First-principles data

Calculations on Mg on B's site next to interstitial H in h-BN (P63/mmc) (at the measured lattice, charge +1, spin 1/2, about C1 symmetry, nucleus: N with 2 B at 1.41 to 1.42 Å and 1 Mg at 1.96 Å, 2.69 Å from the atom with the most spin) with PBEsol on HSE06 geometries yield an isotropic part of the nitrogen-14 hyperfine tensor of 25.5 MHz, a ¹⁴N dipolar HFCC A_dip (A∥ = A_iso + 2A_dip) of 13.3 MHz, a ¹⁴N NQCC of -1.23 MHz and a Voronoi atomic spin population ρ of 0.258 electrons.
Calculations on rhenium substituting for aluminum (ReAl) in wurtzite AlN (#186) (charge +2, spin 1, about C3v symmetry, nucleus: N with 1 Re at 1.91 Å and 3 Al at 1.95 to 1.97 Å, 1.91 Å from the atom with the most spin, mean of 3 alike) with PBEsol on HSE06 geometries yield an isotropic part of the nitrogen-14 hyperfine tensor of -1.09 MHz, a ¹⁴N dipolar HFCC A_dip (A∥ = A_iso + 2A_dip) of 1.71 MHz, a ¹⁴N NQCC of 0.85 MHz and a Voronoi atomic spin population ρ of 0.114 electrons.
Calculations on an indium–beryllium defect pair (InGa–BeGa) in wurtzite GaN (#186) (charge 0, spin 1/2, about C1 symmetry, nucleus: N with 4 Ga at 1.95 to 1.96 Å, 2.98 Å from the atom with the most spin) with r²SCAN on HSE06 geometries (remark: in a test radical the isotropic part was over 25% off the all-electron value) yield an isotropic part of the nitrogen-14 hyperfine tensor of 4.83 MHz and a ¹⁴N dipolar HFCC A_dip (A∥ = A_iso + 2A_dip) of 2.84 MHz.